Computed values

Li4CuAl3O8 (R-3m), species: O2 by r²SCAN → O2 release energy 2.25 eV per molecule, mass loss as O2 in the first decomposition step 4.3 %